First-principles data

1. orthorhombic HfB (space group Cmcm): HSEsol calculated energy band gap 0.00 eV; vs observed: HfB (phase not stated): band gap = 0 eV (a metal, no gap)
2. KLi₂Sb, thin film exposing the (010) face, approximately 14 Å thick, indexed in the unit cell of the ordered structure: DFT-PBEsol cell parameter a 4.744 angstrom, b 6.454 angstrom, average nearest-neighbor distance ⟨d_NN⟩ 2.910 angstrom, thickness between the outermost atoms 13.19 angstrom
3. monoclinic PtNb₂S₄Se₂ (space group C2/m): r2SCAN+SOC calculated energy band gap 0.00 eV
4. V2MoPd (space group P4/mmm): DFT-r2SCAN density of states N(E) averaged over approximately E_F ± 0.2 eV 1.126 states/eV per atom, Fermi velocity averaged over the Fermi surface 2.882 10⁵ m/s